Simulation summary

At the rev-vdW-DF2 level, the band of the O-H stretch of hydrogen-bonded OH bonded to Si (the lower in wavenumber of 2 such; 4 modes per cell) at the reacting site before the step O-H* + HfCl4 → O-HfCl3* + HCl on α-quartz SiO2(0001) (9.7 geminal silanols nm⁻²) (1.4 nm² supercell) (remark: not checked against measurements) shows an infrared intensity (per cell, field normal to the surface) of 23 km/mol. According to r²SCAN+rVV10, the band of the C-Si stretch of SiH2 bonded to C and Cl (mixed with the Si-C stretch of C bonded to four Si; one mode per cell) at the reacting site after the step SiH2Cl2(g) → SiH2Cl* + Cl* (at the two atoms of one dimer (bare Si and bare C)) on H/Si(001)-(2×1) (fully covered apart from the reacting sites) (2.4 nm² supercell) (remark: not checked against measurements; the product may have lower forms) has an infrared intensity (per cell, field normal to the surface) of 48 km/mol.